DFT results

Formula & Space group & System & Theory & Calculated band gap [eV] \\
\hline
CaBrCl & P2/m & +2.4% biaxial strain in the (001) plane, other dimensions held & HSE & 6.16 \\